Calculated properties

Calculations on a neutral Cu vacancy (2-fold site) in Cu4O3 (I41/amd) (28-atom cell, Cu-rich) with SevenNet-0 (machine-learned potential) yield a defect formation energy of 0.68 eV. With LDA, we obtain for a 2D slab of rhombohedral Sb2SeTe2 (R3m) (2 monolayers) (remark: doubtful) an electron affinity of 4.40 eV. Calculations on MgZnAl4O8 (F-43m) with rigid-ion Morse (force field) yield a shear modulus (Hill average) of 83.64 GPa, a Young's modulus (Hill average) of 222.6 GPa, a highest zone-centre vibration of the computed cell of 951.4 cm⁻¹, an energy of mixing from ZnAl2O4 and MgAl2O4 in the Fd-3m structure of 0.031 meV/atom, a Poisson's ratio (Hill average) of 0.331 and a longitudinal speed of sound in a polycrystal of 8.946 km/s. With RPBE, we obtain for a (0 1 0) slab of lautite (CuAsS) (thickness t = 7.5 Å) a density of states within about 0.2 eV of the Fermi level of 0.340 states/eV per atom.